{"compound": "InClBr2", "space_group": "C2", "system": "nanosheet, 1-layer-thick film", "method": "HSE06+D3", "calculated energy band gap [eV]": 4.49}
{"compound": "TiGa3O6", "space_group": "R3", "method": "HSE", "remark": "doubtful: the run may have ended in a false, metastable or unconverged electronic or spin state", "calculated energy band gap [eV]": 0.00}
{"compound": "Pd3CuGa2", "space_group": "Ibam", "system": "(010) facet, d_slab = 6.6 Å", "method": "HSE", "calculated energy band gap [eV]": 0.00}
{"compound": "InMnGaF6", "space_group": "P312", "method": "r²SCAN", "calculated energy band gap [eV]": 3.09}
{"compound": "Hf2Zr3Se10", "space_group": "C2/m", "method": "TASK", "calculated energy band gap [eV]": 1.15}
{"compound": "LuNiAl2", "space_group": "Cmcm", "method": "r²SCAN", "calculated energy band gap [eV]": 0.00}
{"compound": "WRu3Al2", "system": "film, in (110) orientation,, ≈8-Å-thick layer, film plane {110} in the underlying cubic frame, outermost Al exchanged for Cu", "method": "HISS", "calculated energy band gap [eV]": 0.00}
{"compound": "Ti2TaRu3", "space_group": "Cmmm", "system": "(010) facet, d_slab = 13.0 Å", "method": "r²SCAN", "calculated energy band gap [eV]": 0.00}